{"compound": "VPtSSe3", "space_group": "Pm", "method": "LDA", "net moment [μB/atom]": 0.15}